| compound | space group | case | theory | ΔH_sol(Al) [eV] | dissolution energy of aluminum at saturation [eV] | misfit volume of Al [Å3] |
|---|---|---|---|---|---|---|
| Ti2TaC2 | C2/c | dilute Al solute | r2SCAN | 1.39 | 2.17 | -2.6 |